Q: What does DD-PBE0 on HSE06 geometries give for W on Hf's site next to interstitial O in HfZrO4 in Pc (polar orthorhombic phase, Hf and Zr in alternate (001) planes, charge -1, spin 1/2, about C1 symmetry, nucleus: W with 7 O at 1.85 to 2.24 Å, part of the defect and with the most spin) (remark: transition-metal guests' couplings missed their lab check; much of the isotropic part may be the PAW potential's error; the PAW potential made test molecules' isotropic parts too large; the orbital term is left out, and may be large; the isotropic part lacks core polarization)?
A: The isotropic hyperfine parameter a for ¹⁸³W is -185 MHz.

Task: estimate the HSE result for W_Si in 3C-silicon carbide (3C polytype, charge 0, spin 1, about Td symmetry, nucleus: W with 4 C at 2.03 Å, part of the defect and with the most spin) (remark: transition-metal guests' couplings missed their lab check; much of the isotropic part may be the PAW potential's error; the PAW potential made test molecules' isotropic parts too large; the orbital term is left out, and may be large; the isotropic part lacks core polarization; in a test radical the isotropic part was over 25% off the all-electron value).
Answer: isotropic hyperfine parameter a for ¹⁸³W -89.0 MHz